DFT results

LDA gives MnTiO3 (space group R3c) a calculated VBM–CBM gap of 0.85 eV. PBEsol gives HfSi3CGe3 (space group Pmm2) ((100) biaxial strain, ε = -1%) a longest Hf–neighbour distance in the first coordination sphere of 2.171 Å and a lattice strain perpendicular to the (100) planes of 0.743 %. PBE predicts that CuAu-ordered InGaSb2 (space group P-4m2) has a cell volume per atom of 33.5 Å3/atom. PBE predicts that GeSiO4 (space group P21) ((001) biaxial strain, ε = +0.75%) has an average electron effective mass of 0.57 m_e. PET-OMAD-S+D3(BJ) (machine-learned potential) predicts that CuAu-ordered InGaP2 (space group P-4m2) has a modulus of rigidity (Hill average) of 34.36 GPa, a Young's modulus (Voigt–Reuss–Hill average) of 89.71 GPa, a second-order elastic constant C11 of 130.4 GPa, a second-order elastic constant C12 of 37.18 GPa, a second-order elastic constant C13 of 61.53 GPa and a second-order elastic constant C33 of 110.6 GPa. PBE gives wurtzite BN a Debye temperature from elastic wave velocities of 1890 K. Experiment gives it a Debye temperature of 1400 K (wurtzite, 300 K). PBEsol predicts that K4TeO5 (space group P-1) has a calculated direct band gap of 1.980 eV. PBEsol+U gives LiMn2InTe4 (space group I-42m) a total magnetic moment per atom of 0.00 μB per atom. PBE gives TaNbP2 (space group P-6m2) a cell volume per atom of 16.2 Å3/atom. PBE predicts that Mn6PtNi5 (space group P2/m) has an average DOS within approximately ±0.4 eV of the Fermi level of 0.670 states/eV per atom, an electron spin polarization in an energy window around EF of -36.63 % and a largest atomic spin magnetic moment of 3.631 Bohr magnetons. LDA gives berlinite AlPO4 (space group P3121) ((0001) biaxial strain, ε = -2%) a calculated direct band gap of 5.425 eV. PBEsol predicts that BaS (space group Fm-3m) (with the lattice vectors of PbS) has a modulus of rigidity (Hill average) of 32.55 GPa, a Young's modulus (Voigt–Reuss–Hill average) of 88.60 GPa, a second-order elastic constant C11 of 256.0 GPa, a second-order elastic constant C12 of 31.48 GPa and a second-order elastic constant C44 of 9.26 GPa.